When ordered Al$_{0.5}$In$_{0.5}$N (space group P4/mmm) is calculated with SCAN, the hole mass (harmonic mean over directions) is 0.426 m_e. We ran DFT (r2SCAN) on ordered Sc$_{0.75}$Al$_{0.25}$N (space group Cm) and found that its hole mass (harmonic mean over directions) is 0.393 m_e. We ran DFT (PBE) on rhombohedral YOF (space group R-3m) (+2.4% biaxial strain in the (0001) plane) and found that its hole mass (harmonic mean over directions) is 2.463 m_e. We ran DFT (r2SCAN) on iridarsenite (iridium diarsenide) (remark: doubtful) and found that its hole mass (harmonic mean over directions) is 0.491 m_e.